InZn2SiAs4 (space group Fmm2) by TASK → N(E) within ~0.4 eV of E_F 0.370 states/eV per atom
Y4ScSe7 (space group Cm), neutral Sc-on-Y antisite (site 2 of 4), 36-atom cell, from the pure elements by r2SCAN+D3(BJ)-ATM (remark: doubtful: it includes the strain energy of another functional's geometry) → energy of formation 0.60 eV
monoclinic zinc tungstate, silicon replacing tungsten, 1 in 4 by DD-r2SCANH → calculated HOMO-LUMO energy gap ΔE_HL 3.257 eV, net magnetic moment of the simulation cell (spin only) 2 μB, largest local spin magnetic moment μ_spin 0.787 μB
SnPbS2 (space group P2_1/c), sheet, 1 layer by HSE06 hybrid DFT → CBM depth below vacuum 2.56 eV